DFT results

r²SCAN, harmonic run on Hf2WSi2 (space group P4/mbm), element: Hf finished: 1D u_rms(Hf) at 298 K (r2SCAN) = 0.057 Å